DFT results

crystal & case & functional & remark & result \\
\hline
O interstitial (O_i) near the interface, o-Hf0.5Zr0.5O2(100) on a-SiO2 & 1.6 Å into the orthorhombic Hf0.5Zr0.5O2 from interface 2, bonded to 2 Hf + 1 O + 1 Zr at charge +2, bonded to 1 Hf + 2 Zr at charge -2 & TASK & one site in one model; includes a wider rearrangement of the stack; the defect moves or rebonds away from this site; the same calculation in HSE06 missed its lab check & transition level above valence band of orthorhombic Hf0.5Zr0.5O2 (0/-2) 1.68 eV \\
interstitial H near the interface of orthorhombic Hf0.5Zr0.5O2(100) on amorphous Al2O3 & 2.1 Å into the amorphous Al2O3 from interface 2, bonded to 1 O at charge +1, bonded to 1 Al at charge -1 & TASK & one site in one model; a metastable level in HSE06; the same calculation in HSE06 missed its lab check & transition level above valence band of orthorhombic Hf0.5Zr0.5O2 (0/-1) 1.36 eV \\